First-principles data

Calculations on trirutile CoO6Sb2 with AM05 (remark: in its own antiferromagnetic order) yield a net moment of 0.0 μB per atom.
With PBE+D3, we obtain for GaMo4S8 (space group F-43m) a net moment of 0.1 μB per atom.